DFT results

Al(acac) adsorbed on Al-terminated θ-CuAl2(001) precovered with 10.9 O per nm², 1.46 nm² cell, acac: acetylacetonate by r2SCAN+rVV10//rev-vdW-DF2 (remark: the same calculation in rev-vdW-DF2 missed its lab check on clean surfaces; the surface itself rearranges; the layer rearranges into a lower form than its reference; may include a further rebuilding of the surface) → energy of formation from Al(s), CH4(g), H2O(g) and H2(g) 2.81 eV, change in adsorption energy relative to the clean surface (positive = weaker binding) -0.86 eV
Al/Ir-terminated IrAl(110) with adsorbed PO by RPBE//rev-vdW-DF2 (remark: the same calculation in rev-vdW-DF2 missed its lab check) → formation energy (gas-phase references: H2O, PH3, H2) -1.05 eV
Al(CH3)3I/Cu(111) by optB88-vdW//rev-vdW-DF2 (remark: the same calculation in rev-vdW-DF2 missed its lab check; an adsorbate has partly split) → energy of formation from Al(s), CH4(g), HI(g) and H2(g) -0.55 eV
F interstitial in amorphous In-Zn-O (In:Zn = 1:5), fluoride site at q = -1, F–In bond lengths 2.13 and 2.38 Å, Fermi level at the CBM, referenced to ½F2 by r²SCAN (remark: a learned potential made the glass; not checked against measurements; one site in one model) → energy required to form the defect in charge state -1 -3.31 eV